First-principles data

| Formula | Symmetry | Functional | Atomic volume [Å³ per atom] |
|---|---|---|---|
| MgTa2C | R-3m | MS0 | 15.5 |
| Li2PbI4 | C2/m | rev-vdW-DF2 | 37.7 |